Formula, Case, Theory, Remark, Result
amorphous Ga-Zn mixed oxide with a molar Ga-to-Zn ratio of 1:2, "Zn atom (bonded to 4 O; to 5 O without the defect; 2.22 Å from the defect) at an O vacancy holding one H (charge +1; as H on metal; the missing O was bonded to 4 Zn; nearest metals Zn at 1.7 Å, Zn at 2.0 Å, Zn at 2.2 Å, Zn at 2.7 Å and Zn at 3.2 Å)", DFT-r2SCAN, such values missed their lab check; a learned potential made the glass, ⁶⁷Zn quadrupole coupling constant (C_Q) 42.6 MHz; quadrupole asymmetry parameter η 0.66
amorphous Ga-Zn mixed oxide with a molar Ga-to-Zn ratio of 1:5, "Zn atom (bonded to 4 O at 1.98 to 2.07 Å), non-defective cell, melt-quench realization 6", LAK on r²SCAN geometries, such values missed their lab check; a learned potential made the glass, ⁶⁷Zn quadrupole coupling constant (C_Q) 14.4 MHz
amorphous Ga-Zn mixed oxide with a molar Ga-to-Zn ratio of 1:1, "Zn atom (bonded to 4 O; 3.61 Å from the defect) at interstitial H (charge +1; as a hydroxyl; nearest metals Zn at 2.4 Å, Zn at 2.5 Å, Zn at 2.5 Å, Ga at 3.0 Å and Zn at 3.0 Å)", LAK on r²SCAN geometries, such values missed their lab check; a learned potential made the glass, ⁶⁷Zn quadrupole coupling constant (C_Q) 23.4 MHz
amorphous In-Zn oxide (In:Zn = 1:3), "Zn atom (with a share of the trapped electrons; neighbours O at 2.06 and 2.08 Å; H at 1.60 Å; nearest metal Zn at 2.61 Å; 1.48 Å from the defect) at an O vacancy with one H 2.5 Å away (charge -1; as H on metal; the missing O was bonded to 1 In and 3 Zn; the metals nearest to the vacant site are Zn at 1.5 Å, Zn at 1.7 Å, In at 2.1 Å, Zn at 2.1 Å and Zn at 3.1 Å)", LAK on r²SCAN geometries, "such values missed their lab check; a learned potential made the glass; it may ionize in a larger cell; metals trap two of the electrons, and in HSE06 such forms are almost never as stable as charge +1; the sign means little, as η is near 1", ⁶⁷Zn quadrupole coupling constant (C_Q) 19.3 MHz; quadrupole asymmetry parameter η 0.97